Simulation summary

Crystal & Case & Theory & Remark & Surface formation energy (mean of both faces, relative to the crystal and free HF and H2O at 0 K) [J/m^2] & Energy above the monoclinic bulk (space group P21/c), with HF and H$_{2}$O referenced to the free molecules at 0 K [meV per cation] & Substitution energy per O replaced with 2 F, relative to the clean slab, with HF as reactant and H$_{2}$O as by-product (negative if exothermic) [eV] & Absolute electrostatic potential energy difference between the vacuum regions on either side of the slab [eV] & ΔIP vs. bare film (bulk VBM reference, mean of both surfaces) [eV] \\
\hline
unsupported (001) nanosheet comprising 8 cationic layers of t-Hf$_{0.5}$Zr$_{0.5}$O$_{2}$ (P42/nmc) & indices based on a 3.6 × 3.6 × 5.2 Å unit cell, alternating Hf/Zr layers, 2 substitution(s) of 2 F for one O per 26 Å² on each side & HSE06 on r2SCAN+rVV10 geometries & not checked against measurements; it may have no barrier to the lower form; only metastable & -0.82 & -38.9 & -1.693 & 0.04 & 0.59 \\